Calculated properties

- Pd4Cu3As in I4/mmm: DFT-r2SCAN average net Bader charge per Pd atom -0.22 e, average net Bader charge per Cu atom 0.25 e, average net Bader charge per As atom 0.12 e
- As1 C2 In1 Nb4 in P-6m2: DFT-r2SCAN average net Bader charge per Nb atom 1.36 e, average net Bader charge per In atom -0.55 e, average net Bader charge per C atom -1.89 e, average net Bader charge per As atom -1.11 e